Computed values

formula  space group  case  theory  isotropic ¹⁴N hfcc [MHz]  axial part b of the ¹⁴N hyperfine interaction (A∥ = a_iso + 2b) [MHz]  ¹⁴N nuclear quadrupole coupling constant [MHz]  site spin magnetisation (Voronoi-cell integration) [electrons]
wurtzite AlN  P63mc  B on Al's site next to Y on Al's site, charge -1, spin 1/2, about Cs symmetry, nucleus: N with 1 B at 1.59 Å and 3 Al at 1.91 to 1.92 Å, 1.59 Å from the atom with the most spin, mean of 2 alike  PBEsol on HSE06 geometries  14.0  1.70  1.40  0.044